Simulation summary

crystal & space group & theory & S-wave velocity of the polycrystalline material [km/s] & Θ_D (elastic) [K] \\
\hline
monoclinic ordered Sn0.25Ge0.75Se0.125S0.375Te0.5 & Pm & PET-OMat-S (machine-learned potential) & 1.766 & 196.9 \\
monoclinic Sn2Si3Ge & P21 & MACE-MPA-0 (machine-learned potential) & 2.024 & 237.5 \\